Compound & Case & Theory & Remark & Result \\
\hline
Si3H8 adsorbed on Si-terminated Mo3Si(110) precovered with 8.9 Cl per nm² & 1.35 nm² cell & r2SCAN+rVV10//rev-vdW-DF2 & the same calculation in rev-vdW-DF2 missed its lab check on clean surfaces & E_ads (negative if bound) -0.46 eV \\
CH3CH2OH adsorbed on Ru(0001) with an O precoverage of 9.8 nm⁻² & lateral cell area: 1.02 nm² & rev-vdW-DF2 & this method missed its lab check on clean surfaces & E_ads (negative if bound) -1.17 eV; adsorption energy penalty vs. the clean surface (positive = weaker binding) -0.33 eV \\
MoO2Cl2 adsorbed on H-terminated Ge(110), with one H on each top Ge atom & not dissociated, surface concentration 0.74E14 cm-2 & HSE06-D3//r2SCAN+rVV10 & not checked against measurements & adsorption energy E_ads (negative = exothermic) -0.53 eV \\
Ir(C2H4)2(acac) adsorbed on Ir(111) precovered with 11.2 Al per nm² & 1.61 nm² cell, acac: acetylacetonate & optB88-vdW//rev-vdW-DF2 & the same calculation in rev-vdW-DF2 missed its lab check on clean surfaces; the surface itself rearranges; an adsorbed state may be short-lived; the search may have missed a lower arrangement of the layer & E_ads (negative if bound) -3.87 eV \\
trisilylamine (TSA) on the bare nickel (111) surface & not dissociated, surface concentration 1.20E14 cm-2 & r2SCAN+rVV10 & this method missed its lab check; at best metastable, as a reacted form is lower in r2SCAN+rVV10 & adsorption energy E_ads (negative = exothermic) -4.47 eV \\
CH3(ad) on a Rh(211) slab preloaded with 1.7 acac ligands per nm² & 1.78 nm² cell, acac: acetylacetonate & RPBE//rev-vdW-DF2 & the same calculation in rev-vdW-DF2 missed its lab check on clean surfaces & E_ads (negative if bound) -1.83 eV \\
SiH2I2 on the (0001) surface of θ-TaN with a full NH layer in the positions of the next N & not dissociated, surface concentration 1.12E14 cm-2 & rev-vdW-DF2 & not checked against measurements; an idealized termination; at best metastable, as a reacted form is lower in r2SCAN+rVV10 & adsorption energy E_ads (negative = exothermic) -0.44 eV \\
EtSH adsorbed on fluorinated wurtzite ZnO(0001), with 5.6 bridging F per nm² & coverage 0.92 per nm², intact & r2SCAN+rVV10 & not checked against measurements; the slab has an unscreened polarization field; a bond of the surface opens & adsorption energy E_ads (negative = exothermic) -1.19 eV \\
SiH4 adsorbed on Si-terminated tetragonal WSi2(112) precovered with 7.2 Si per nm² & 1.24 nm² cell & r2SCAN+rVV10//rev-vdW-DF2 & the same calculation in rev-vdW-DF2 missed its lab check on clean surfaces & E_ads (negative if bound) -0.28 eV; adsorption energy penalty vs. the clean surface (positive = weaker binding) -0.05 eV \\
adsorbed WCl5 on the Si0.5Ge0.5(100)-2×1 surface with singly Cl-terminated dimers (one Cl per dimer atom) & not dissociated, surface concentration 0.82E14 cm-2 & r2SCAN+rVV10 & not checked against measurements; one random arrangement of the alloy & adsorption energy E_ads (negative = exothermic) -0.40 eV \\
RuCp2 adsorbed on fluorinated anatase TiO2(001), with 4.7 terminal F per nm² & not dissociated, surface concentration 0.78E14 cm-2 & HSE06-D3//r2SCAN+rVV10 & not checked against measurements; the real surface's reconstruction is left out & adsorption energy E_ads (negative = exothermic) -0.71 eV \\
C6H5NH2 adsorbed on clean InAs(110) & not dissociated, surface concentration 0.64E14 cm-2 & rev-vdW-DF2//r2SCAN+rVV10 & the same calculation in r2SCAN+rVV10 missed its lab check & adsorption energy E_ads (negative = exothermic) -1.01 eV \\
OH adsorbed on bare rutile GeO2(110) & coverage 0.93 per nm², intact & RPBE-D3//r2SCAN+rVV10 & not checked against measurements; a self-trapped state could be lower; the gap nearly closes, so it's sensitive to the cell and method; depends on the slab's thickness & adsorption energy E_ads (negative = exothermic) -1.38 eV \\
Co(CO)3(NO) adsorbed on Si-terminated CoSi2(111) precovered with 8.1 H per nm² & 1.12 nm² cell & r2SCAN+rVV10//rev-vdW-DF2 & the same calculation in rev-vdW-DF2 missed its lab check on clean surfaces; the layer rearranges into a lower form than its reference & E_ads (negative if bound) -0.48 eV; adsorption energy penalty vs. the clean surface (positive = weaker binding) -0.02 eV \\
CH3CH2CH2CH3 adsorbed on Al/Cu-terminated η2-CuAl (001) (b < c < a axis convention) & - & rev-vdW-DF2 & this method missed its lab check & E_ads (negative if bound) -0.39 eV; formation energy relative to CH4(g) and H2(g) 1.56 eV \\
CH3OH adsorbed on Mo(321) with an Cl precoverage of 7.2 nm⁻² & lateral cell area: 1.11 nm² & r2SCAN+rVV10//rev-vdW-DF2 & the same calculation in rev-vdW-DF2 missed its lab check on clean surfaces & E_ads (negative if bound) -1.15 eV; adsorption energy penalty vs. the clean surface (positive = weaker binding) 0.05 eV \\
W(CO)6 adsorbed on amorphous HfO2 with 6.7 F per nm² & coverage 0.84 per nm², intact & HSE06-D3//r2SCAN+rVV10 & not checked against measurements; one small patch, and a learned potential made the glass; the surface is metastable, as it has a lower form & adsorption energy E_ads (negative = exothermic) -1.03 eV \\
Al(CH3)3 adsorbed on Al/Ni-terminated NiAl(110) precovered with 3.0 Me-amd per nm² & 1.64 nm² cell, Me-amd: N,N'-dimethylacetamidinate & rev-vdW-DF2 & this method missed its lab check on clean surfaces & E_ads (negative if bound) -0.44 eV \\
SiH(NMe2)3 adsorbed on W(110), with half a layer of O in threefold hollows (2×1) & not dissociated, surface concentration 0.88E14 cm-2 & rev-vdW-DF2 & not checked against measurements; at best metastable, as a reacted form is lower in r2SCAN+rVV10 & adsorption energy E_ads (negative = exothermic) -1.04 eV \\
Al(N(CH3)2)2(CH3) adsorbed on Al-terminated Al3Ti(110) precovered with 8.6 C per nm² & 1.4 nm² cell & RPBE//rev-vdW-DF2 & the same calculation in rev-vdW-DF2 missed its lab check on clean surfaces; the surface itself rearranges; the layer rearranges into a lower form than its reference; the layer has a lower arrangement that the search missed; may include a further rebuilding of the surface & E_ads (negative if bound) -2.52 eV; adsorption energy penalty vs. the clean surface (positive = weaker binding) -1.42 eV \\
CH4 adsorbate on the clean (111) surface of silver & not dissociated, surface concentration 0.87E14 cm-2 & rev-vdW-DF2 & the same calculation in r2SCAN+rVV10 missed its lab check & adsorption energy E_ads (negative = exothermic) -0.10 eV \\
aniline adsorbed on AlN(0001), with three F for every four top Al atoms & not dissociated, surface concentration 1.00E14 cm-2 & ωB97M-V//r2SCAN+rVV10 & not checked against measurements; the slab has an unscreened polarization field; a bond of the surface opens & adsorption energy E_ads (negative = exothermic) -3.51 eV \\
HNMe2 adsorbed on GaN(0001), with three F for every four top Ga atoms & not dissociated, surface concentration 0.95E14 cm-2 & RPBE-D3//r2SCAN+rVV10 & not checked against measurements; the slab has an unscreened polarization field; a bond of the surface opens & adsorption energy E_ads (negative = exothermic) -2.14 eV \\
CO-precovered (11.2 nm⁻²), Al-terminated RuAl(100) with adsorbed Al(CH3)3 & lateral cell area: 1.07 nm² & rev-vdW-DF2 & this method missed its lab check on clean surfaces; it may split as it lands & E_ads (negative if bound) -0.30 eV \\
WCl5 adsorbed on fluorinated rutile SnO2(110), with 4.7 terminal F and 4.7 bridging F per nm² & coverage 0.78 per nm², intact & rev-vdW-DF2//r2SCAN+rVV10 & not checked against measurements; a self-trapped state could be lower; the gap nearly closes, so it's sensitive to the cell and method; depends on the slab's thickness & adsorption energy E_ads (negative = exothermic) -1.77 eV \\
CF2 adsorbed on the clean m-WO3(001) surface & not dissociated, surface concentration 0.92E14 cm-2 & rev-vdW-DF2//r2SCAN+rVV10 & not checked against measurements; a self-trapped state could be lower; the gap nearly closes, so it's sensitive to the cell and method & adsorption energy E_ads (negative = exothermic) -2.28 eV \\
Al(CH3)2Cl adsorbed on the N(CH3)2-precovered (4.3 nm⁻²), Al/Sc-terminated Al3Sc(111) surface & lateral cell area: 1.16 nm² & rev-vdW-DF2 & this method missed its lab check on clean surfaces; the surface itself rearranges; the layer rearranges into a higher form than its reference, and a lower one may exist; an adsorbed state may be short-lived & E_ads (negative if bound) -1.25 eV; adsorption energy penalty vs. the clean surface (positive = weaker binding) 0.18 eV \\
Ni(tmeda)Cl2 adsorbed on Ni/Si-terminated NiSi(111) precovered with 7.8 Ni per nm² & 1.54 nm² cell, tmeda: tetramethylethylenediamine & r2SCAN+rVV10//rev-vdW-DF2 & the same calculation in rev-vdW-DF2 missed its lab check on clean surfaces; an adsorbed state may be short-lived; it may split as it lands; may be bound too weakly, as this method favours another spin & E_ads (negative if bound) -2.61 eV \\
SiH2Cl2 adsorbed on Si-terminated NiSi2(111) precovered with 5.2 CH2CHCH2 per nm² & 1.15 nm² cell & r2SCAN+rVV10//rev-vdW-DF2 & the same calculation in rev-vdW-DF2 missed its lab check on clean surfaces; the surface itself rearranges; the layer has a lower arrangement that the search missed; the search may have missed a lower arrangement of the layer & E_ads (negative if bound) -0.39 eV; adsorption energy penalty vs. the clean surface (positive = weaker binding) -0.03 eV \\
O2 adsorbate on Si–H-functionalized α-cristobalite SiO2(101) (Si–H: 4.9 nm⁻²) & not dissociated, surface concentration 0.61E14 cm-2 & HSE06-D3//r2SCAN+rVV10 & not checked against measurements; at best metastable, as a reacted form is lower in r2SCAN+rVV10 & adsorption energy E_ads (negative = exothermic) -0.10 eV \\
SiH3CH3* on NbSi2(10-12) (Si-terminated) with 6.5 Br per nm² pre-adsorbed & lateral cell area: 1.53 nm² & RPBE//rev-vdW-DF2 & the same calculation in rev-vdW-DF2 missed its lab check on clean surfaces; the surface itself rearranges; an adsorbed state may be short-lived & E_ads (negative if bound) 0.19 eV \\
pyridine(ads) on the bare (110) facet of Cu & not dissociated, surface concentration 0.93E14 cm-2 & r2SCAN+rVV10 & this method missed its lab check & adsorption energy E_ads (negative = exothermic) -1.40 eV \\